Simulation summary

| formula | system | method | remark | ¹¹⁵In C_Q magnitude (mean of the 4 sites with 5 O neighbors) [MHz] |
|---|---|---|---|---|
| melt-quenched amorphous InGaZnO4 (quench rate 270 K/ps) | metal with a share of the trapped electrons at interstitial H (charge -1; with two electrons trapped on metals) | LAK on r2SCAN geometries | such values missed their lab check, which had only other elements; a learned potential made the glass; some sites may ionize in a larger cell; some sites aren't minima in HSE06; some sites include a lasting rearrangement of the glass; most sites are probably less stable than at charge +1 | 249 |